Compound & Symmetry & Case & Method & Remark & Result & experimental value \\
\hline
calcium dichloride & Pca21 & - & DFT-r2SCAN & - & formation enthalpy -2.73 eV per atom & CaCl2 (Pnnm): formation enthalpy = -795.8 kJ/mol \\
rhombohedral cesium triiodogermanate & - & - & an optimally tuned hybrid (PBE-based) & - & tuned short-range exact-exchange mixing parameter 41.0 %; spread of the WF selected for tuning 2.71 Å² & - \\
Li2CrF6 & P42/mnm & - & r²SCAN+U & - & formation enthalpy -2.95 eV per atom & - \\
La4Bi2S9 & Pnma & - & r²SCAN+rVV10 & - & ρ_calc 5.67 g/cm3; energy above the convex hull of competing phases 13 meV per atom; cohesive energy per atom 5.15 eV per atom & - \\
RbTeO3 & R3m & - & DFT-r2SCAN & - & cell volume per atom 14.7 Å³/atom & - \\
K2Cd(SeO3)2 & R-3m & - & r²SCAN with independent particles and HSE06's gap & - & ion-clamped dielectric constant within the independent-particle approximation (IPA) 3.14; V-number 39.5; polarization anisotropy of the absorption onset 0.11 eV; linear absorption coefficient at a wavelength of 589 nm 0.00 per μm & - \\
CaAu5 & F-43m & - & DFT-r2SCAN & - & cell volume per atom 19.7 Å³/atom & - \\
Hg8Sb3O4F15 & P-1 & - & DFT-r2SCAN & - & theoretical Kane energy at the minimum direct band gap 0.41 eV & - \\
Li3IrH & P-6m2 & - & DFT-r2SCAN & - & total magnetic moment per atom 0.00 μ_B/atom & - \\
antimony arsenide & P213 & - & DFT-r2SCAN & - & formation enthalpy 0.03 eV per atom & - \\
antimonyl iodide & Cmce & - & vdW-DF3-opt2 & - & formation enthalpy -0.94 eV per atom & - \\
copper monoiodide & P3m1 & - & DFT-HSE06 & - & theoretical smallest direct band-gap energy E_g,dir 2.96 eV & CuI (γ, zincblende, F-43m): band gap = 3.12 eV (0 K, direct) \\
L12 Pt3Pb & Pm-3m & wavelength: 633, thickness: 10 & r²SCAN, from the optical spectrum & - & Drude plasma energy ħω_p 2.15 eV & - \\
ordered Na0.5Li0.5NbO3 & Pc & - & DFT-r2SCAN & - & hydrostatic piezoelectric charge coefficient 16.0 pC/N; highest piezoelectric charge constant in shear 138.2 pC/N; max. thickness-shear k² 64.1 % & - \\
HgMnS2 & P-4m2 & - & DFT-r2SCAN & - & average electron effective mass 0.25 m0 & - \\
AgHf4N3 & R-3m & - & PBEsol, Reuss's bound at 300 K & - & PBEsol Reuss bulk modulus K_R at 300 K 196 GPa & - \\
BaIrP & P213 & - & DFT-r2SCAN & - & total magnetic moment per atom 0.00 μ_B/atom & - \\
Sc2SCl2 & P-3m1 & wavelength: 633, thickness: 10 & PBEsol, from the optical spectrum & - & Drude plasma energy ħω_p 3.37 eV & - \\
Ni3Si & Pm-3m & - & DFT-r2SCAN & - & cell volume per atom 10.4 Å³/atom & - \\
ordered K0.5Na0.5IO3 & Pc & - & DFT-r2SCAN & - & cell volume per atom 17.0 Å³/atom & - \\
NiAlSi2 & R-3m & - & r²SCAN+rVV10 & - & spin polarization of the current (negative for minority spin) 0.0 %; RMS Fermi velocity v_F,rms 6.91 10⁵ m/s; minimum plasma frequency over all directions 0.13 eV; product of bulk resistivity and electron mean free path 21.0 10⁻¹⁶ Ω m²; (ρλ)_min (best transport axis) 14.0 10⁻¹⁶ Ω m²; plasma frequency maximized over polarization directions 5.04 eV & - \\
Sc3AsSe2Cl2 & Immm & - & a calculation of effective masses (r²SCAN on HSE06+D3's structure, without spin-orbit coupling) & - & effective hole mass m_h* along the direction of smallest mass 0.19 m0; hole effective mass in the heaviest direction 21.42 m0; vertical energy spacing from the valence band edge to the next band below 0.41 eV; smallest splitting between the lowest and next conduction bands near the conduction band minimum 0.17 eV; smallest separation ΔE_min to the next band for near-edge hole states 0.33 eV; average effective mass of the heavier carrier (r2SCAN) 0.72 m0 & - \\
Ra2BaF6 & P-3m1 & - & DFT-r2SCAN & - & ε_s 7.8 & - \\
K3Sc2V3O12 & Ia-3d & - & DFT-HSE06 & - & theoretical smallest direct band-gap energy E_g,dir 4.82 eV & - \\
K2In2Al3F13 & Cmmm & - & r²SCAN+rVV10 & - & ρ_calc 3.76 g/cm3; cohesive energy per atom 4.82 eV per atom & - \\
YbInBi & P4/nmm & - & DFT-r2SCAN & - & ρ_calc 9.45 g/cm3; energy above the convex hull of competing phases 94 meV per atom; cohesive energy per atom 2.78 eV per atom; DOS at the Fermi level 0.91 per eV per atom & - \\
Sc2Cd6SnC & R3m & wavelength: 532, thickness: 10 & DFT-PBEsol & - & minimum plasma energy over polarizations 1.49 eV; ratio of the two largest principal plasma energies (smaller/larger) 1; power reflection coefficient at 532 nm 81 %; plasmonic figure of merit −ε′/ε″ at 532 nm 1.42; CIELAB L* 91; color coordinate a* -3 & - \\
ScSiBr & P-3m1 & - & DFT-PBE & - & formation enthalpy -1.06 eV per atom & - \\
DyMgCu4 & F-43m & - & DFT-r2SCAN & - & ρ_calc 8.01 g/cm3; energy above the convex hull of competing phases -36 meV per atom; DOS at the Fermi level 0.40 per eV per atom & - \\
LiMgSCl & Pmc21 & - & DFT-r2SCAN & - & formation enthalpy -1.83 eV per atom & - \\
Bi2Te2S & R3m & temperature: 300 & Boltzmann equation in PET-MAD (on a structure that the potential relaxed and DFT didn't) & - & cutoff MFP giving half of the total lattice thermal conductivity at 300 K by the BTE with a machine-learned force field 18.4 nm & - \\
TmCuO3 & R3c & - & DFT-r2SCAN & 4f moments left out & largest atomic magnetic moment 0.79 μ_B; μ_0M_s 0.00 T; energy of the lowest non-ferromagnetic order relative to the ferromagnetic state -152 meV per magnetic atom & - \\